Calculations on the Ge-Hf pair (Ge<sub>Si</sub>–Hf<sub>Si</sub>) in alpha-quartz silicon dioxide (P3<sub>2</sub>21) (charge -1, spin 1/2, about C1 symmetry, nucleus: O with 1 Si at 1.59 Å and 1 Ge at 1.81 Å, 1.81 Å from the atom with the most spin) with r2SCAN on HSE06 geometries (remark: a lower, rearranged state exists; in a test radical the isotropic part was over 25% off the all-electron value) yield an isotropic ¹⁷O hyperfine coupling a of -53.5 MHz and an axial ¹⁷O hyperfine coupling b (A∥ = a + 2b) of -7.22 MHz.
With DFT (r2SCAN), we obtain for interstitial Ar (Ar<sub>i</sub>) in zirconium mononitride (Fm-3m) (Ar takes a site of N and pushes that atom out, under 1 bar of Ar, if no compound forms) (remark: not checked against measurements; the small cell strains the interstitial, raising its energy) a log10 of the solubility in Ar atoms per host atom (100 °C) of -177.2, a log10 of the solubility in Ar atoms per host atom (400 °C) of -101.1 and a log10 of the solubility in Ar atoms per host atom (800 °C) of -65.8.
Calculations on the aqueous cleavage of the Ge-Ge bond of Ge(GeH3)3-GeH3 (a cluster model of germanium) by OH⁻ with N(CH3)4⁺ (3 further explicit waters, etchant at 1 mol/L, its parts already together, direct path with no adduct) with ωB97M-V/C-PCM//B3LYP-D4 (remark: this method missed its lab check; ωB97M-V's barriers for Ge and SiGe are far above those from measured etch rates) yield a Gibbs energy barrier at 25 °C (largest rise from the reactants or any minimum reached first) of 106.9 kJ/mol and a log10 of the Eyring rate per bond in s⁻¹ (25 °C, 1 mol/L of preassociated etchant) of -5.9.
With RPBE, we obtain for a single Ru adatom on Ag(111) under 3% of biaxial tension (remark: the same calculation in r2SCAN+rVV10 missed its lab check on metal adatoms) an adsorption energy from the free atom (negative if bound) of -2.007 eV.